DFT results

- B1 tantalum monocarbide, neutral C vacancy, Ta-rich limit, 32-atom supercell: PBE (remark: doubtful: it includes the strain energy of another functional's geometry) formation enthalpy -0.76 eV